{"formula": "wurtzite AlN with Ca on 8.33% of the cation sites and Ti on 8.33% of the cation sites", "case": "(0001) film at +1% biaxial strain, one quasi-random Al40Ca4Ti4N48 cell", "xc": "LDA", "remark": "not checked against measurements", "lattice parameter a [Å]": 3.194, "c-axis lattice parameter [Å]": 4.932}
{"formula": "gas-phase dissociative electron attachment e⁻ + Si(vinyl)F3 → SiF3 + C2H3⁻", "xc": "ωB97M-V//ωB97X-D3(BJ)", "remark": "not checked against measurements", "thermochemical threshold Eth(0 K) [eV]": 3.99}
{"formula": "vacancy-compensated Sr-doped Pca2₁ HfO₂, Sr on 3.12% of cation sites and vacancies on 1.56% of O sites", "case": "-1% biaxially strained (001) film, disorder represented by a single Hf₃₁SrO₆₃ SQS, concerted polarization flip, polar and spacer layers exchanging roles", "xc": "LDA", "remark": "the same calculation in r2SCAN+rVV10 missed its lab check; real films switch at far lower fields", "homogeneous-switching coercive field from the path's steepest slope, forward [MV/cm]": 14.7, "Ec,int from the path's maximum slope, backward direction [MV/cm]": 13.6}
{"formula": "bare (111) face of platinum", "case": "reaction HfCl4 → HfCl3* + Cl* at a full inhibitor layer of bis(dimethylamino)dimethylsilane (bound by SiMe2(NMe2)2 → SiC6H17N2* + ½ H2; 1.2 per nm²), 1.67 nm² supercell, gas pressure 10 Pa", "xc": "transition-state theory on rev-vdW-DF2//r2SCAN+rVV10", "remark": "not checked against measurements; with estimated vibrations", "Arrhenius parameter Ea for the rate constant from the adsorbed state at 250 °C [eV]": 0.45, "base-10 logarithm of the unimolecular rate constant from the adsorbed state in s⁻¹ at 250 °C": 8.8, "log10(k_rev/s⁻¹) at 250 °C": 11.4, "log10 of the one-way (forward) rate per site in s⁻¹ at 250 °C, with no reverse reaction": 4.1}
{"formula": "single Rh adatom at a B-type step on Rh(111) with Zn in every other edge site", "xc": "transition-state theory on r2SCAN+rVV10 with PBEsol's prefactor", "remark": "this method missed its lab check on barriers; the adatom is metastable, as it's lower once it enters or rearranges the surface; the slab's magnetism may be an artefact; the added element's arrangement is assumed", "rate constant k(25 °C) per path for descent of the step by hopping [s⁻¹]": 0.0014, "rate constant k(100 °C) per path for descent of the step by hopping [s⁻¹]": 1.5, "rate constant k(250 °C) per path for descent of the step by hopping [s⁻¹]": 4400, "rate constant k(400 °C) per path for descent of the step by hopping [s⁻¹]": 360000}
{"formula": "the gas-phase reaction C6H5NH2 + cyclo[NHSiH2NHSiH2] → C6H5NHSiH2NHSiH2NH2", "case": "second reactant: a molecular model of a silazane ring of two Si; surface modeled: silicon nitride", "xc": "ωB97X-D3(BJ)", "remark": "a structure keeps a stray imaginary mode", "ΔS of reaction at 1 bar and 298 K [J/(mol K)]": -155.0, "ZPE contribution to the enthalpy of reaction [kJ mol⁻¹]": 5.8}
{"formula": "LaF₃ (bulk)", "sg": "P-3c1", "case": "etch reaction LaF3(s) + HI(g) → LaF2I(g) + HF(g)", "xc": "HSE06-D3(BJ)//r2SCAN+rVV10", "remark": "only r2SCAN+rVV10 has a lab check's verdict", "overall reaction energy, normalized per atom removed [eV]": 4.29}
{"formula": "In-Ga-Zn oxide (amorphous, 5:1:3 metal atomic ratio)", "case": "Ga atom (bonded to 4 O; 2.36 Å from the defect) at interstitial H (charge -1; as a hydroxyl; nearest metals Ga at 2.4 Å, Ga at 2.5 Å, In at 2.6 Å, Zn at 3.0 Å and In at 3.1 Å)", "xc": "r²SCAN", "remark": "not checked against measurements; a learned potential made the glass; it may ionize in a larger cell; metals trap two of the electrons, and in HSE06 such forms are almost never as stable as charge +1; includes a lasting rearrangement of the glass; without the cell's charged background, about 0.2 eV higher per unit of positive charge; with the core hole its sign may differ", "initial-state contribution to the Ga 1s binding energy shift from the average over Ga atoms in the defect-free film [eV]": 0.28, "Ga 1s binding energy shift without final-state effects, relative to the same atom in the absence of the defect [eV]": 0.56}
{"formula": "dehydrated amorphous SiO₂ with strained, exposed Si sites and 1.4 free OH/nm²", "case": "C atom (in C4F6; bonded to F and 2 C, and to Si of the surface) of reacted hexafluorobutadiene (inserted into a surface Si-O bond), at a coverage of 0.69/nm²", "xc": "PBEsol ΔSCF on r2SCAN+rVV10 geometries", "remark": "not checked against measurements; one small patch, and a learned potential made the glass; the surface is metastable, as it has a lower form; other products may be lower", "core-level C 1s binding-energy shift (relative to C bonded to 2 C and F in gaseous C4F6) [eV]": -0.80}
{"formula": "the reaction RhCl(PF3)2* → RhCl(PF3)* + PF3* on Al/Rh-terminated RhAl(110)", "xc": "rev-vdW-DF2", "remark": "this method puts whole depositions too far uphill", "ΔrE for separately adsorbed species [eV]": -0.97}
{"formula": "substitutional N at a top-layer Al site of the Al-terminated θ-CuAl₂(001) surface", "case": "structural relaxation displaces nitrogen from the site", "xc": "BEEF-vdW on rescaled rev-vdW-DF2 geometries", "remark": "the same calculation in rev-vdW-DF2 missed its lab check on pure metals", "ΔE_sub (N from NH₃(g) − 3/2 H₂(g), Al to Al(s)) [eV]": 0.52}
{"formula": "β-Si₃N₄(0001) (NH₂: 6.0 nm⁻², NH: 6.0 nm⁻²)", "case": "band of the skeletal bend at C bonded to Mo and O (mixed with the skeletal bend at Mo bonded to five C and N; the lower in wavenumber of 2 such; one mode per cell) at the reacting site after the step Mo(CO)6 → Mo(CO)5* + CO, lateral cell size 1.5 nm²", "xc": "rev-vdW-DF2", "remark": "not checked against measurements; the product may have lower forms", "IIR per cell (E ⊥ surface) [km/mol]": 0.2}
{"formula": "A-type La₂O₃", "case": "substitutional Rh on the La site (RhLa)", "xc": "DD-RSH-CAM", "remark": "less sure for a partly filled d or f shell; r2SCAN misplaces the host's 4f levels; the host's gap may be too wide", "(−2/−3) level relative to the valence band maximum [eV]": 4.81, "(−2/−3) level's depth below the conduction band minimum [eV]": 1.47, "(−3/−4) level relative to the valence band maximum [eV]": 5.07, "(−3/−4) level's depth below the conduction band minimum [eV]": 1.21}
{"formula": "amorphous In-Zn oxide (In:Zn = 1:1)", "case": "O atom (neighbours Zn at 1.97 Å (which has 4 O), In at 2.10 Å (5 O), In at 2.14 Å (5 O), In at 2.62 Å (5 O); 2.54 Å from the defect) at an O vacancy holding two H (charge 0; as two H on metals; the missing O was bonded to 3 In and 1 Zn; nearest metals Zn at 1.9 Å, In at 2.1 Å, In at 2.2 Å, In at 2.7 Å and Zn at 3.2 Å)", "xc": "HSE06 ΔSCF on r2SCAN geometries", "remark": "not checked against measurements; a learned potential made the glass", "O 1s XPS binding energy shift vs. the mean over O atoms in the defect-free film [eV]": -0.16}
{"formula": "H₃PO₄-assisted hydrolysis of the Si–O bond in the SiO₂ cluster model Si(OH)₃-OSi(OH)₃ in aqueous solution", "case": "microsolvated by 3 extra waters, 1 mol/L etchant, associative route", "xc": "ωB97M-V/SMD//B3LYP-D4", "remark": "this method missed its lab check; a structure keeps a stray imaginary mode", "E_elec rel. to isolated reactants (2nd intermediate, adduct) [kJ mol⁻¹]": 9.0}
{"formula": "CH₃CH(CH₃)CH₃* formation via Ti(CH₃CH(CH₂)CH₃)F₃* + H* → TiF₃* + CH₃CH(CH₃)CH₃* on the Al₃Ti(110) surface terminated by aluminum", "xc": "harmonic transition-state theory on r2SCAN+rVV10//rev-vdW-DF2", "remark": "the same calculation in rev-vdW-DF2 missed its lab check on barriers", "log10 of the forward rate coefficient in s⁻¹ per surface site at 200 °C, for unit coverages of the reactants": 5.3, "log10 of the forward rate coefficient in s⁻¹ per surface site at 300 °C, for unit coverages of the reactants": 6.7, "log10 of the forward rate coefficient in s⁻¹ per surface site at 400 °C, for unit coverages of the reactants": 7.7}
{"formula": "gaseous RuCl4", "case": "name: ruthenium tetrachloride", "xc": "PBE0-D3(BJ)//ωB97X-D3(BJ)", "remark": "not checked against measurements; a ground state's spin is unsure", "vertical IP [eV]": 9.56, "AIE [eV]": 9.50, "EA (vertical) [eV]": 2.93, "electron affinity (adiabatic) [eV]": 4.12}
{"formula": "clean TiN(100) surface", "case": "RuO4 adsorbed on a full inhibitor layer of CF3COOH (bound by CF3COOH → C2O2F3* + ½ H2; 5.6 per nm²), 1.78 nm² supercell, gas pressure 10 Pa", "xc": "transition-state theory on rev-vdW-DF2//r2SCAN+rVV10", "remark": "not checked against measurements; its electronic state is in doubt; with estimated vibrations", "log10 of the fractional coverage of physisorbed or chemisorbed intact molecules in equilibrium with the gas at 250 °C, not counting reactions": -10.5}
{"formula": "In-Ga-Zn oxide (amorphous, 1:3:6 metal atomic ratio)", "case": "O atom (bonded to 2 Ga and 1 Zn at 1.82 to 2.02 Å), pristine, quenched model 1", "xc": "r²SCAN", "remark": "such values missed their lab check; a learned potential made the glass", "¹⁷O quadrupolar coupling constant C_Q [MHz]": 4.89, "electric-field-gradient (EFG) asymmetry η": 0.67}
{"formula": "pristine monoclinic HfO₂(1̄11)", "case": "F atom (in C4F5; bonded to C, and to Hf of the surface) of reacted hexafluorobutadiene (split into C4F5 (on Hf and O) and F (on Hf)), at a coverage of 0.76/nm²", "xc": "r2SCAN ΔSCF on r2SCAN+rVV10 geometries", "remark": "its lab check passed, but had no case like this; other products may be lower", "fluorine 1s ionisation energy referred to the adsorbate-free surface's vacuum level after calibration against a single measured line [eV]": 692.95}
{"formula": "gas-phase dissociation Pt(CO)2(CNMe)⁺ → Pt(CO)2⁺ + CNMe", "case": "CNMe: methyl isocyanide", "xc": "ωB97M-V//ωB97X-D3(BJ)", "remark": "not checked against measurements; far from the other functionals", "0 K dissociation energy [eV]": 2.52}
{"formula": "Be₂Hf", "sg": "P6/mmm", "case": "structure optimized with r2SCAN", "xc": "PBEsol + Boltzmann transport with a constant relaxation time", "remark": "the same calculation in r2SCAN missed its lab check on Hall coefficients for a constant mean free path; the lattice has imaginary phonons at 295 K in one or more functionals", "ordinary low-field Hall coefficient RH for B ∥ a at 295 K (negative for electrons) [×10⁻¹⁰ m³/C]": 0.687, "ordinary part of the weak-field Hall coefficient at 295 K for H//c (RH < 0 if electron-like) [×10⁻¹⁰ m³/C]": 3.59, "ordinary RH at 295 K (low-field limit, directional average, negative if electron-like) [×10⁻¹⁰ m³/C]": 1.66}
{"formula": "the gas-phase reaction SnCl2 + HF → SnFCl + HCl", "xc": "ωB97M-V//PBE0-D3(BJ)", "remark": "not checked against measurements", "enthalpy of reaction at 298 K [kJ mol⁻¹]": 18.4, "free energy change ΔG for the reaction at 298 K, 1 bar [kJ mol⁻¹]": 16, "free energy change ΔG for the reaction at 500 K, 1 bar [kJ mol⁻¹]": 14, "free energy change ΔG for the reaction at 700 K, 1 bar [kJ mol⁻¹]": 13}
{"formula": "capacitor at V = 0 (film: wurtzite Al₀.₆₇Sc₀.₃₃N (0001), both electrodes: IrAl (001) with Al termination)", "case": "monodomain layer 8 cation planes thick, lower-fraction cation ordered into zigzag chains, abrupt junctions, IrAl (CsCl prototype) strained to be commensurate with the layer", "xc": "TASK on r2SCAN+rVV10 geometries", "remark": "not checked against measurements; the electrode is strained by up to 5.7%", "internal electric field along the film normal (positive along the polarization) [MV/cm]": 7.9}
{"formula": "InGaZnO₄ in the amorphous phase", "case": "H atom (neighbours In at 2.06 Å (which has 5 O), In at 2.08 Å (5 O); nearest O at 2.32 and 2.48 Å) at interstitial H (charge -1; as H on metal; nearest metals In at 2.1 Å, In at 2.1 Å, Zn at 2.7 Å, Ga at 2.7 Å and In at 2.7 Å)", "xc": "LAK on r2SCAN geometries", "remark": "such values missed their lab check, which had only other elements; a learned potential made the glass; usually not the lowest form at this charge", "²H quadrupolar coupling constant (C_Q) [MHz]": 0.025, "electric-field-gradient (EFG) asymmetry η": 0.58}
{"formula": "alpha-GaN", "case": "interstitial Ti (Tiᵢ) diffusion, path: the lowest for long-range travel within one plane, charge +3", "xc": "PBEsol", "remark": "the supercell may bias an open shell's anisotropy; not checked against measurements", "lowest principal value of the elastic dipole difference, saddle point minus orientation-averaged ground state (positive = expansive) [eV]": -3.1, "intermediate principal value of the saddle-point elastic dipole tensor relative to the orientation-averaged ground state (positive = expansive) [eV]": 7.6, "largest eigenvalue of ΔPij = Pij(saddle) − ⟨Pij(ground state)⟩ averaged over orientations (positive for lattice expansion) [eV]": 11.7}
{"formula": "the reaction HCOOH* → CHOH* + O* on Ru(0001) precovered with 5.9 CO per nm²", "case": "1.02 nm² cell", "xc": "RPBE//rev-vdW-DF2", "remark": "an adsorbed state may be short-lived", "transition-state energy relative to the separately adsorbed products [eV]": 1.15}
{"formula": "zincblende GeSi", "sg": "F4̄3m", "case": "substitutional Br on the Ge site (BrGe), modeled as ordered, charge state q = +1", "xc": "r²SCAN", "remark": "rough, as its electronic state depends on the k-points; rough, as an atom is too loosely held to be harmonic", "Br self-force constant along the softest principal axis [eV/Å²]": 1.2, "middle eigenvalue of the on-site force-constant matrix of Br [eV/Å²]": 1.2, "on-site force constant of Br along the stiffest direction [eV/Å²]": 1.7}
{"formula": "monoclinic (P21/c) Hf0.5Zr0.5O2 with La on 6.25% of the cation sites and compensating vacancies on 1.56% of the O sites", "case": "clamped to the polar phase's (001) plane at -2% biaxial strain, in its own lowest orientation, one quasi-random Hf15Zr15La2O63 cell", "xc": "r2SCAN+rVV10", "mean La charge state from Bader partitioning, positive for electron loss [e]": 2.12, "mean Hf charge state from Bader partitioning, positive for electron loss [e]": 2.71, "mean Zr charge state from Bader partitioning, positive for electron loss [e]": 2.67, "mean O charge state from Bader partitioning, positive for electron loss [e]": -1.35}
{"formula": "Pd₄La₃Si₄", "sg": "Immm", "case": "r²SCAN geometry, a < b < c setting", "xc": "r2SCAN with spin–orbit coupling + Boltzmann transport with a constant mean free path", "remark": "the same calculation in r2SCAN missed its lab check; so anisotropic that a polycrystal's value can lie far from the mean", "ordinary low-field Hall coefficient RH for B ∥ a at 295 K (negative for electrons) [×10⁻¹⁰ m³/C]": 3.83, "ordinary low-field Hall coefficient RH for B ∥ b at 295 K (negative for electrons) [×10⁻¹⁰ m³/C]": 0.986, "ordinary part of the weak-field Hall coefficient at 295 K for H//c (RH < 0 if electron-like) [×10⁻¹⁰ m³/C]": -0.861, "ordinary RH at 295 K (low-field limit, directional average, negative if electron-like) [×10⁻¹⁰ m³/C]": 1.32}
{"formula": "aqueous cleavage of the Si-O bond of Si(CH3)3-OSi(OH)3 (a cluster model of a silylated oxide or low-k film) by acid hydrolysis with H3O⁺", "case": "3 more waters included explicitly, 1 mol dm⁻³ etchant, proceeds directly with no adduct", "xc": "DLPNO-CCSD(T)/CBS//B3LYP-D4 plus ωB97M-V/SMD solvation", "remark": "this method missed its lab check; probably too high, as the hydronium must stay beside the bond", "Gibbs free energy of activation ΔG‡ at 25 °C for the greatest climb from the reactants or any previously reached minimum [kJ mol⁻¹]": 100.8, "log10(k_Eyring/s⁻¹) per bond at 25 °C with 1 mol/L etchant": -4.9}
{"formula": "Si(100)-(2×1):H with one H bonded to each Si of every dimer", "case": "band of the Si-Si stretch of Si bonded to C, two O and Si (mixed with the motion of the slab's own bonds; one mode per cell) at the reacting site after the step Si-H* + Si(nPr)(OMe)3 → Si-Si(nPr)(OMe)2* + MeOH, lateral cell size 1.2 nm²", "xc": "r2SCAN+rVV10", "remark": "not checked against measurements; this method's intensities are noisy on Si and Ge, and weak ones by twofold or more; the product may have lower forms", "IIR per cell (E ⊥ surface) [km/mol]": 8.4}